half-Heusler ScPdBi
functional: DFT-r2SCAN
relative energy of the PbFCl-type form: 144 meV per atom